## underdense amorphous InGaZnO₄ of density 5.53 g/cm³, O atom (bonded to 3 In; 2.94 Å from the defect) at an O vacancy holding two H (charge 0; as two H on metals; the missing O was bonded to 3 In and 1 Ga; nearest metals Ga at 1.9 Å, In at 2.3 Å, In at 2.4 Å, In at 2.8 Å and In at 3.6 Å)
HSE06 on r2SCAN geometries results
remark: such values missed their lab check; a learned potential made the glass; includes a lasting rearrangement of the glass
quadrupole coupling C_Q of ¹⁷O: 5.81 MHz

## a 3-atom Rh cluster on monolayer MoS2, lowest form found, unreacted with the surface
PBEsol results
remark: the same calculation in r2SCAN+rVV10 missed its lab check; rests on an intact structure that is metastable against reacting with the surface
binding energy per atom against isolated adatoms (positive if bound): 0.60 eV
energy to detach one atom as an isolated adatom: 1.03 eV
energy per atom relative to the bulk metal: 2.23 eV
binding energy per atom against free atoms (positive if bound): 4.45 eV

## He + Lu system (two neutral atoms in free space), lowest state found, V(r)/(Z_1Z_2e²/4πε_0r)
scalar-relativistic r2SCAN results
remark: not checked against measurements
screening function (2.4 Å apart): 0.000323
screening function (2.6 Å apart): 0.000250
screening function (2.8 Å apart): 0.000191
screening function (3 Å apart): 0.000143
screening function (3.25 Å apart): 9.81e-05

## tetragonal Hf₂Si (dihafnium silicide) (space group I4/mcm, no. 140), silicon self-interstitial
PBEsol + transition-state theory with r2SCAN vibrations results
remark: the same calculation in r2SCAN missed its lab check on diffusion in compounds
log10 of the defect's own diffusion coefficient in cm²/s at 300 °C (along c): -6.5

## clean α-Al₂O₃(0001) surface, Si atom (bonded to 2 H and 2 I, and to O of the surface) of intact adsorbed SiH2I2, adsorbate coverage of 0.73 per nm²
HSE06 ΔSCF on r2SCAN+rVV10 geometries results
remark: not checked against measurements; at best metastable, as a reacted form is lower
core-level Si 2p3/2 binding-energy shift (relative to Si bonded to 2 H and 2 I in gaseous SiH2I2): -0.11 eV

## Rh adatom on free-standing N-doped monovacancy graphene, with the 3 atoms around the C vacancy replaced by N, adatom at its adsorption site, supercell with 71 sheet atoms
r2SCAN+rVV10 results
work function (on the atom's side): 3.88 eV

## SiH₃I on Ru/Si-terminated RuSi(110) (CsCl prototype)
rev-vdW-DF2 results
remark: a pose with a barely broken bond is lower; some starts fell apart, so it may be short-lived
shortest bond from adsorbate Si to surface Ru: 2.43 Å
shortest bond from adsorbate H to surface Ru: 1.68 Å
longest Si-H bond length within the adsorbate: 1.82 Å
Si-I bond length within the adsorbate: 2.50 Å

## In + Pb system (two neutral atoms in free space), lowest state found, impact parameter b = 0, vs. Ecm
scalar-relativistic r2SCAN results
remark: not checked against measurements
distance of closest approach (at 300 eV): 1.034 Å
distance of closest approach (at 1000 eV): 0.773 Å
distance of closest approach (at 3000 eV): 0.568 Å